{"formula": "silver gallium selenide", "sg": "Cm", "xc": "HSE06", "density of states within about 0.4 eV of the Fermi level [states/eV per atom]": 0.111}
{"formula": "RhCo2PdO6", "sg": "R3", "case": "R3 chemical order, 25% hetero-pairs", "xc": "r²SCAN", "density of states within about 0.4 eV of the Fermi level [states/eV per atom]": 0.263, "spin polarisation near the Fermi level [%]": 80.16, "largest spin moment on one atom [μB]": 0.455}
{"formula": "Ni2CoIrSi8", "sg": "R-3m", "case": "P = 6 GPa", "xc": "HSE06", "density of states within about 0.4 eV of the Fermi level [states/eV per atom]": 0.144}
{"formula": "Al3RuNb2", "sg": "P63/mmc", "xc": "HISS", "density of states within about 0.4 eV of the Fermi level [states/eV per atom]": 0.478, "shear modulus (Hill average) [GPa]": 104.4, "Young's modulus (Hill average) [GPa]": 265.2, "elastic constant C11 [GPa]": 307.1, "elastic constant C12 [GPa]": 122.0, "elastic constant C13 [GPa]": 137.4}
{"formula": "Mo2Nb4Si3Ge", "sg": "Amm2", "xc": "vdW-DF3-opt2", "density of states within about 0.4 eV of the Fermi level [states/eV per atom]": 0.649}
{"formula": "CoRu5Nb2Ta2", "sg": "Cm", "case": "Cm chemical order, 60% hetero-pairs", "xc": "r²SCAN", "density of states within about 0.4 eV of the Fermi level [states/eV per atom]": 0.578, "energy relative to the Cm order with 80% unlike pairs [meV/atom]": -0.259}
{"formula": "Pt2Ta2SSe7", "sg": "P3m1", "xc": "optB88-vdW", "density of states within about 0.4 eV of the Fermi level [states/eV per atom]": 0.346}
{"formula": "CrZn3", "sg": "I4/mmm", "case": "no spin", "xc": "PBEsol", "density of states within about 0.4 eV of the Fermi level [states/eV per atom]": 0.873, "energy relative to the ferromagnetic start [meV per Cr atom]": 238.8}